First-principles data

Compound & Case & Functional & Remark & Result \\
\hline
amorphous oxide with a metal composition of In:Ga:Zn = 1:4:1 & Ga atom (bonded to 4 O; 3.33 Å from the defect) at an O vacancy holding one H (charge +1; as H on metal; the missing O was bonded to 2 Ga and 1 Zn; nearest metals Zn at 1.6 Å, Ga at 1.7 Å, Ga at 3.1 Å, Ga at 3.1 Å and Ga at 3.3 Å) & LAK on r2SCAN geometries & such values missed their lab check; a learned potential made the glass & nuclear quadrupole coupling constant C_Q of ⁷¹Ga -25.4 MHz \\
amorphous Ga2O3 & Ga atom (bonded to 4 O; 1.76 Å from the defect) at an O vacancy (charge +2; the missing O was bonded to 3 Ga; nearest metals Ga at 1.7 Å, Ga at 2.0 Å, Ga at 2.8 Å, Ga at 3.3 Å and Ga at 3.3 Å) & HSE06 on r2SCAN geometries & such values missed their lab check; a learned potential made the glass; includes a lasting rearrangement of the glass; the sign means little, as η is near 1 & nuclear quadrupole coupling constant C_Q of ⁷¹Ga 15.6 MHz \\
a-GaZnO (Ga:Zn = 1:2) & Ga atom (bonded to 4 O; 3.48 Å from the defect) at an O vacancy with one H 2.8 Å away (charge -1; as H on metal; the missing O was bonded to 3 Ga; the metals nearest to the vacant site are Ga at 1.5 Å, Ga at 1.6 Å, Ga at 2.5 Å, Zn at 3.3 Å and Zn at 3.7 Å) & DFT (r2SCAN) & such values missed their lab check; a learned potential made the glass; metals trap two of the electrons, and in HSE06 such forms are almost never as stable as charge +1 & nuclear quadrupole coupling constant C_Q of ⁷¹Ga 10.9 MHz; EFG asymmetry parameter η 0.67 \\
a-GaZnO (Ga:Zn = 5:1) & Ga atom (bonded to 4 O at 1.80 to 1.85 Å), defect-free, melt-quenched sample 7 & HSE06 on r2SCAN geometries & such values missed their lab check; a learned potential made the glass & nuclear quadrupole coupling constant C_Q of ⁷¹Ga 13.7 MHz \\
amorphous oxide with a metal composition of In:Ga:Zn = 5:1:3 & Ga atom (with a share of the trapped electrons; neighbours O at 1.81, 1.86 and 1.89 Å; nearest metal In at 2.66 Å; 2.52 Å from the defect) at an O vacancy holding one H (charge -1; as H on metal; the missing O was bonded to 1 In, 1 Ga and 1 Zn; nearest metals Zn at 1.5 Å, In at 2.1 Å, Ga at 2.5 Å, Zn at 3.3 Å and Zn at 3.4 Å) & LAK on r2SCAN geometries & such values missed their lab check; a learned potential made the glass; it may ionize in a larger cell; metals trap two of the electrons, and in HSE06 such forms are almost never as stable as charge +1 & nuclear quadrupole coupling constant C_Q of ⁷¹Ga -14.1 MHz; EFG asymmetry parameter η 0.80 \\
amorphous oxide with a metal composition of In:Ga:Zn = 1:3:6 & Ga atom (with a share of the trapped electrons; neighbours O at 1.90, 1.92 and 1.96 Å; nearest metal Zn at 2.43 Å; 3.41 Å from the defect) at interstitial H (charge -1; as a hydroxyl; nearest metals Ga at 2.5 Å, Zn at 2.5 Å, In at 3.0 Å, In at 3.0 Å and Ga at 3.0 Å) & DFT (r2SCAN) & such values missed their lab check; a learned potential made the glass; it may ionize in a larger cell; metals trap two of the electrons, and in HSE06 such forms are almost never as stable as charge +1; the sign means little, as η is near 1 & nuclear quadrupole coupling constant C_Q of ⁷¹Ga 17.6 MHz; EFG asymmetry parameter η 0.89 \\
a-InGaO (In:Ga = 1:1) & Ga atom (bonded to 4 O; 1.78 Å from the defect) at an O vacancy (charge +2; the missing O was bonded to 1 In and 2 Ga; nearest metals Ga at 1.8 Å, Ga at 2.3 Å, In at 2.5 Å, In at 3.1 Å and In at 3.4 Å) & HSE06 on r2SCAN geometries & such values missed their lab check; a learned potential made the glass & nuclear quadrupole coupling constant C_Q of ⁷¹Ga 9.8 MHz \\
amorphous In-Ga-Zn oxide (In:Ga:Zn = 2:3:1) & Ga atom (bonded to 5 O; 3.59 Å from the defect) at an O vacancy (charge +2; the missing O was bonded to 1 In and 2 Ga; nearest metals Ga at 2.3 Å, Ga at 2.4 Å, In at 2.6 Å, Zn at 2.8 Å and Ga at 3.1 Å) & LAK on r2SCAN geometries & such values missed their lab check; a learned potential made the glass; includes a lasting rearrangement of the glass & nuclear quadrupole coupling constant C_Q of ⁷¹Ga -19.7 MHz \\
a-InGaO (In:Ga = 2:1) & Ga atom (bonded to 5 O at 1.92 to 1.98 Å), defect-free, melt-quenched sample 8 & DFT (r2SCAN) & such values missed their lab check; a learned potential made the glass & nuclear quadrupole coupling constant C_Q of ⁷¹Ga 20.2 MHz; EFG asymmetry parameter η 0.34 \\
a-GaZnO (Ga:Zn = 2:1) & Ga atom (bonded to 4 O at 1.82 to 1.90 Å) (the higher in coupling of 2 such), defect-free, melt-quenched sample 4 & HSE06 on r2SCAN geometries & such values missed their lab check; a learned potential made the glass & nuclear quadrupole coupling constant C_Q of ⁷¹Ga -16.8 MHz \\
amorphous Ga-Zn oxide (Ga:Zn = 1:1) & Ga atom (bonded to 4 O; 3.75 Å from the defect) at an O vacancy (charge +2; the missing O was bonded to 4 Zn; nearest metals Zn at 2.3 Å, Zn at 2.5 Å, Zn at 2.7 Å, Zn at 2.7 Å and Ga at 3.3 Å) & HSE06 on r2SCAN geometries & such values missed their lab check; a learned potential made the glass & nuclear quadrupole coupling constant C_Q of ⁷¹Ga 21.7 MHz \\
amorphous oxide with a metal composition of In:Ga:Zn = 1:3:2 & Ga atom (bonded to 4 O at 1.84 to 1.88 Å), defect-free, melt-quenched sample 8 & HSE06 on r2SCAN geometries & such values missed their lab check; a learned potential made the glass & nuclear quadrupole coupling constant C_Q of ⁷¹Ga 19.1 MHz \\
a-InGaO (In:Ga = 1:5) & Ga atom (bonded to 4 O; 3.94 Å from the defect) at interstitial H (charge +1; as a hydroxyl; nearest metals Ga at 2.3 Å, In at 2.6 Å, Ga at 2.7 Å, In at 2.9 Å and In at 2.9 Å) & LAK on r2SCAN geometries & such values missed their lab check; a learned potential made the glass; the sign means little, as η is near 1 & nuclear quadrupole coupling constant C_Q of ⁷¹Ga -16.3 MHz \\
amorphous oxide with a metal composition of In:Ga:Zn = 1:1:2 & Ga atom (bonded to 4 O; 2.91 Å from the defect) at an O vacancy (charge +2; the missing O was bonded to 2 Ga and 1 Zn; nearest metals Zn at 2.6 Å, Ga at 2.9 Å, Ga at 3.0 Å, Zn at 3.1 Å and Zn at 3.2 Å) & LAK on r2SCAN geometries & such values missed their lab check; a learned potential made the glass; includes a lasting rearrangement of the glass & nuclear quadrupole coupling constant C_Q of ⁷¹Ga 35.3 MHz \\
amorphous oxide with a metal composition of In:Ga:Zn = 5:1:6 & Ga atom (bonded to 4 O at 1.84 to 1.85 Å), defect-free, melt-quenched sample 7 & DFT (r2SCAN) & such values missed their lab check; a learned potential made the glass & nuclear quadrupole coupling constant C_Q of ⁷¹Ga 13.7 MHz; EFG asymmetry parameter η 0.64 \\
amorphous In-Ga oxide (In:Ga = 1:2) & Ga atom (bonded to 4 O; 2.91 Å from the defect) at an O vacancy (charge 0; the missing O was bonded to 2 In and 1 Ga; nearest metals Ga at 1.4 Å, In at 2.1 Å, In at 2.5 Å, Ga at 2.9 Å and Ga at 3.3 Å) & DFT (r2SCAN) & such values missed their lab check; a learned potential made the glass & nuclear quadrupole coupling constant C_Q of ⁷¹Ga -7.9 MHz; EFG asymmetry parameter η 0.71 \\